## cubic rhodium aluminide (RhAl) [No. 221], dissolved Mn, rich limits from the elemental reference phases or the onset of spontaneous vacancy formation, neglecting secondary compound phases
r²SCAN results
remark: this method missed its lab check; this route is in doubt
Q (V_Rh mechanism, equilibrium, Rh-rich, from the most stable site): 8.20 eV
Q (V_Rh mechanism, equilibrium, Al-rich, from the most stable site): 3.48 eV